formula & space group & system & functional & result & expt. \\
\hline
Ga$_3$PAs$_2$ & Imm2 & - & GFN1-xTB (tight binding) & Hill shear modulus 30.80 GPa; Hill-averaged Young's modulus 79.00 GPa; ν (Hill average) 0.282; Vickers hardness H$_V$ from an empirical formula 4.651 GPa; longitudinal sound velocity v$_l$ (polycrystalline) 4.698 km/s; transverse wave speed c$_T$ in a polycrystalline solid 2.587 km/s & - \\
InGaSe2 & P-6m2 & - & PBE+D3(BJ) & Hill shear modulus 17.55 GPa; Hill-averaged Young's modulus 43.86 GPa; elastic constant C$_{11}$ 76.17 GPa; elastic constant C$_{12}$ 23.00 GPa; elastic constant C$_{13}$ 11.95 GPa & - \\
SnSi$_5$ & P3m1 & same cell size and shape as GeSi$_5$ & GFN1-xTB (tight binding) & Hill shear modulus 32.79 GPa; Hill-averaged Young's modulus 88.72 GPa; elastic constant C$_{11}$ 148.8 GPa; elastic constant C$_{12}$ 78.40 GPa; elastic constant C$_{13}$ 68.42 GPa; elastic constant C$_{33}$ 177.7 GPa & - \\
ST12 carbon & - & - & r2SCAN meta-GGA & Hill shear modulus 509.0 GPa; Hill-averaged Young's modulus 1082 GPa; ΔE relative to P63/mmc 925.3 meV per atom; ν (Hill average) 0.062; Vickers hardness H$_V$ from an empirical formula 76.85 GPa & C (diamond, Fd-3m): shear modulus = 533.4 GPa (isotropic average), Young's modulus = 1200 GPa (298 K), Poisson's ratio = 0.069 (CVD diamond), Vickers hardness = 7000 kgf/mm² \\